Simulation summary

When an O atom (neighbours Ga at 1.81 Å (which has 4 O), Ga at 1.89 Å (4 O), Zn at 2.04 Å (4 O)) in amorphous InGaZnO4 of low density (4.75 g/cm³) (defect-free, quenched sample 4, 1 eV broadening, energy scale calibrated to ZnO's measured peak) is calculated with r²SCAN with half a core hole (remark: such values missed their lab check; a learned potential made the glass), the X-ray absorption onset E_onset at the O K edge (0.25 Mb criterion) is 532.35 eV, the centre of gravity of the oxygen K-edge X-ray absorption spectrum over 528–548 eV is 538.96 eV, the O K-edge XAS peak position (1st of 2 peaks) is 534.7 eV and the O K-edge NEXAFS peak energy (2nd peak out of 2) is 536.6 eV. When an O atom (neighbours Zn at 1.89 Å (which has 4 O), In at 2.06 Å (6 O), In at 2.11 Å (5 O)) in amorphous In-Ga-Zn-O (In:Ga:Zn = 3:1:2) (defect-free, quenched sample 1, 1 eV broadening, energy scale calibrated to ZnO's measured peak) is calculated with r²SCAN with a full core hole (remark: such values missed their lab check; a learned potential made the glass), the X-ray absorption onset E_onset at the O K edge (0.25 Mb criterion) is 531.32 eV, the centre of gravity of the oxygen K-edge X-ray absorption spectrum over 528–548 eV is 538.52 eV, the O K-edge XAS peak position (1st of 2 peaks) is 533.9 eV and the O K-edge NEXAFS peak energy (2nd peak out of 2) is 537.4 eV. When a hydroxyl's O at interstitial H (charge +1) in a-In-Zn-O (cation ratio In:Zn = 1:3) is calculated with r²SCAN with a full core hole (remark: such values missed their lab check; a learned potential made the glass; some sites include a lasting rearrangement of the glass), the O K-edge XAS onset energy averaged over 15 sites (at a cross section of 0.25 Mb, broadened by 1 eV, aligned to the experimental ZnO peak) is 533.42 eV, the O K-edge XANES onset energy (minimum across 15 sites, 0.25 Mb cross-section criterion, 1 eV broadening, energy scale aligned with the measured ZnO peak) is 532.90 eV, the onset energy E_onset of the O K absorption edge at 0.25 Mb (largest of 15 site values, 1 eV broadening, calibrated against the measured ZnO peak) is 533.90 eV, the 1σ dispersion in the onset position of the oxygen K absorption edge over 15 sites is 0.32 eV, the onset energy of oxygen K-shell absorption (0.25 Mb crossing, 1 eV spectral broadening, calibrated with the measured ZnO peak, average of the 3 atoms with bonds to 1 In and 2 Zn) is 533.39 eV and the mean O K-edge absorption onset over the 9 sites bonded to 3 Zn (cross-section threshold 0.25 Mb, 1 eV broadening, calibrated to the measured ZnO peak) is 533.58 eV. When an O atom (neighbours Zn at 1.93 Å (which has 4 O), Zn at 2.01 Å (4 O), Zn at 2.03 Å (4 O), In at 2.11 Å (5 O)) in amorphous In-Ga-Zn-O (In:Ga:Zn = 1:1:2) (defect-free, quenched sample 2, 1 eV broadening, energy scale calibrated to ZnO's measured peak) is calculated with r²SCAN with a full core hole (remark: such values missed their lab check; a learned potential made the glass), the X-ray absorption onset E_onset at the O K edge (0.25 Mb criterion) is 532.23 eV, the centre of gravity of the oxygen K-edge X-ray absorption spectrum over 528–548 eV is 538.55 eV, the O K-edge XAS peak position (1st of 4 peaks) is 534.4 eV, the O K-edge NEXAFS peak energy (2nd peak out of 4) is 537.5 eV, the photon energy at the 3rd of 4 O K-edge absorption maxima is 543.2 eV and the photon energy of the 4th of 4 absorption maxima at the oxygen K edge is 545.0 eV. When an O atom (of a hydroxyl; neighbours Zn at 2.00 Å (which has 4 O), In at 2.18 Å (6 O); H at 0.976 Å; 0.98 Å from the defect) at interstitial H (charge +1; as a hydroxyl; nearest metals Zn at 2.4 Å, Zn at 2.4 Å, In at 2.7 Å, In at 3.4 Å and Ga at 3.5 Å) in amorphous In-Ga-Zn oxide (In:Ga:Zn = 2:2:1) (1 eV broadening, energy scale calibrated to ZnO's measured peak) is calculated with r²SCAN with a full core hole (remark: such values missed their lab check; a learned potential made the glass), the X-ray absorption onset E_onset at the O K edge (0.25 Mb criterion) is 533.15 eV, the centre of gravity of the oxygen K-edge X-ray absorption spectrum over 528–548 eV is 538.98 eV, the O K-edge XAS peak position (1st of 3 peaks) is 535.6 eV, the O K-edge NEXAFS peak energy (2nd peak out of 3) is 538.1 eV and the photon energy at the 3rd of 3 O K-edge absorption maxima is 542.1 eV. When an O atom (neighbours Zn at 2.01 Å (which has 4 O), Zn at 2.02 Å (4 O), Zn at 2.05 Å (4 O), Zn at 2.07 Å (4 O); 1.93 Å from the defect) at an O vacancy (charge +2; the missing O was bonded to 4 Zn; nearest metals Zn at 2.0 Å, Zn at 2.1 Å, Zn at 2.2 Å, Zn at 2.8 Å and Zn at 3.3 Å) in amorphous In-Ga-Zn-O (In:Ga:Zn = 1:1:4) (1 eV broadening, energy scale calibrated to ZnO's measured peak) is calculated with r²SCAN with a full core hole (remark: such values missed their lab check; a learned potential made the glass), the X-ray absorption onset E_onset at the O K edge (0.25 Mb criterion) is 531.56 eV, the centre of gravity of the oxygen K-edge X-ray absorption spectrum over 528–548 eV is 538.53 eV, the O K-edge XAS peak position (1st of 3 peaks) is 534.5 eV, the O K-edge NEXAFS peak energy (2nd peak out of 3) is 538.4 eV and the photon energy at the 3rd of 3 O K-edge absorption maxima is 542.2 eV. When an O atom (neighbours In at 2.13 Å (which has 5 O), In at 2.20 Å (6 O), In at 2.22 Å (5 O), In at 2.52 Å (6 O); 2.34 Å from the defect) at an O vacancy (charge +2; the missing O was bonded to 3 In and 1 Zn; nearest metals In at 2.1 Å, Zn at 2.1 Å, In at 2.3 Å, In at 2.7 Å and In at 3.3 Å) in amorphous In-Ga-Zn-O (In:Ga:Zn = 2:1:2) (1 eV broadening, energy scale calibrated to ZnO's measured peak) is calculated with LAK with a full core hole on r²SCAN geometries (remark: such values missed their lab check; a learned potential made the glass), the X-ray absorption onset E_onset at the O K edge (0.25 Mb criterion) is 530.89 eV, the centre of gravity of the oxygen K-edge X-ray absorption spectrum over 528–548 eV is 538.20 eV, the O K-edge XAS peak position (1st of 4 peaks) is 532.7 eV, the O K-edge NEXAFS peak energy (2nd peak out of 4) is 535.4 eV, the photon energy at the 3rd of 4 O K-edge absorption maxima is 538.4 eV and the photon energy of the 4th of 4 absorption maxima at the oxygen K edge is 543.0 eV. When an O atom (of a hydroxyl; neighbours In at 2.24 Å (which has 5 O), In at 2.33 Å (6 O), In at 2.37 Å (6 O), Zn at 2.49 Å (5 O); H at 0.972 Å; 0.97 Å from the defect) at interstitial H (charge +1; as a hydroxyl; nearest metals Zn at 2.5 Å, In at 2.7 Å, Zn at 2.7 Å, In at 2.8 Å and Zn at 2.8 Å) in amorphous In-Ga-Zn-O (In:Ga:Zn = 3:1:1) (1 eV broadening, energy scale calibrated to ZnO's measured peak) is calculated with LAK with a full core hole on r²SCAN geometries (remark: such values missed their lab check; a learned potential made the glass), the X-ray absorption onset E_onset at the O K edge (0.25 Mb criterion) is 533.44 eV, the centre of gravity of the oxygen K-edge X-ray absorption spectrum over 528–548 eV is 539.08 eV, the O K-edge XAS peak position (1st of 2 peaks) is 535.3 eV and the O K-edge NEXAFS peak energy (2nd peak out of 2) is 538.8 eV. When an O atom (neighbours In at 2.12 Å (which has 5 O), In at 2.19 Å (6 O), In at 2.22 Å (6 O), Ga at 2.22 Å (5 O)) in a-In-Ga-O (cation ratio In:Ga = 1:1) (defect-free, quenched sample 2, 1 eV broadening, energy scale calibrated to ZnO's measured peak) is calculated with LAK with a full core hole on r²SCAN geometries (remark: such values missed their lab check; a learned potential made the glass), the X-ray absorption onset E_onset at the O K edge (0.25 Mb criterion) is 531.22 eV, the centre of gravity of the oxygen K-edge X-ray absorption spectrum over 528–548 eV is 538.25 eV, the O K-edge XAS peak position (1st of 2 peaks) is 532.5 eV and the O K-edge NEXAFS peak energy (2nd peak out of 2) is 539.5 eV. We ran LAK with a full core hole on r²SCAN geometries on an O atom (neighbours In at 2.11 Å (which has 6 O), In at 2.12 Å (4 O), Zn at 2.13 Å (4 O), In at 2.28 Å (3 O); 3.35 Å from the defect) at an O vacancy (charge 0; the missing O was bonded to 3 In; nearest metals In at 1.3 Å, In at 1.9 Å, In at 2.5 Å, In at 3.6 Å and In at 3.6 Å) in amorphous In-Ga-Zn-O (In:Ga:Zn = 10:1:1) (1 eV broadening, energy scale calibrated to ZnO's measured peak) (remark: such values missed their lab check; a learned potential made the glass; includes a lasting rearrangement of the glass) and found that its X-ray absorption onset E_onset at the O K edge (0.25 Mb criterion) is 531.42 eV, its centre of gravity of the oxygen K-edge X-ray absorption spectrum over 528–548 eV is 538.07 eV, its O K-edge XAS peak position (1st of 2 peaks) is 533.1 eV and its O K-edge NEXAFS peak energy (2nd peak out of 2) is 538.2 eV. When an O atom (neighbours Ga at 1.93 Å (which has 4 O), Zn at 1.96 Å (3 O), Zn at 1.97 Å (4 O), In at 2.25 Å (6 O); 2.26 Å from the defect) at an O vacancy (charge 0; the missing O was bonded to 2 In, 1 Ga and 1 Zn; nearest metals Zn at 1.8 Å, In at 1.8 Å, Ga at 2.3 Å, In at 2.6 Å and Zn at 3.3 Å) in amorphous In-Ga-Zn-O (In:Ga:Zn = 1:3:6) (1 eV broadening, energy scale calibrated to ZnO's measured peak) is calculated with r²SCAN with a full core hole (remark: such values missed their lab check; a learned potential made the glass; it may ionize in a larger cell), the X-ray absorption onset E_onset at the O K edge (0.25 Mb criterion) is 532.14 eV, the centre of gravity of the oxygen K-edge X-ray absorption spectrum over 528–548 eV is 538.72 eV, the O K-edge XAS peak position (1st of 4 peaks) is 534.8 eV, the O K-edge NEXAFS peak energy (2nd peak out of 4) is 538.2 eV, the photon energy at the 3rd of 4 O K-edge absorption maxima is 541.8 eV and the photon energy of the 4th of 4 absorption maxima at the oxygen K edge is 546.1 eV. We ran LAK with a full core hole on r²SCAN geometries on an O atom (neighbours Ga at 1.81 Å (which has 4 O), Zn at 1.93 Å (4 O), In at 2.09 Å (5 O)) in amorphous In-Ga-Zn-O (In:Ga:Zn = 1:3:2) (defect-free, quenched sample 4, 1 eV broadening, energy scale calibrated to ZnO's measured peak) (remark: such values missed their lab check; a learned potential made the glass) and found that its X-ray absorption onset E_onset at the O K edge (0.25 Mb criterion) is 532.17 eV, its centre of gravity of the oxygen K-edge X-ray absorption spectrum over 528–548 eV is 538.83 eV, its O K-edge XAS peak position (1st of 3 peaks) is 536.2 eV, its O K-edge NEXAFS peak energy (2nd peak out of 3) is 542.1 eV and its photon energy at the 3rd of 3 O K-edge absorption maxima is 547.0 eV.